Simulation summary

NiPS3 [C2/m], sheet, 1 layer by LDA (remark: not the ground state) => maximum local spin moment 1.026 Bohr magnetons
triclinic ordered GaSe0.875S0.125 [P1], point defect V_Se[0] (site 6 of 7), 32-atom cell, from the pure elements by MS2 (remark: doubtful: it includes the strain energy of another functional's geometry) => ΔEf 2.97 eV